trimethylsiloxy-functionalized α-cristobalite SiO2(101) (2.4 OSiMe3 and 2.4 OH per nm²) with adsorbed BF3, molecular adsorption, coverage 0.61 nm⁻² by r2SCAN+rVV10 (remark: distant slab atoms move, so it may depend on the cell's size; one of several forms of this termination) → shortest bond from adsorbate B to surface O 1.70 Å, O-H(surf)···F hydrogen bond length (shortest, H···F) 2.06 Å, maximum adsorption-induced B–F bond length change 0.055 Å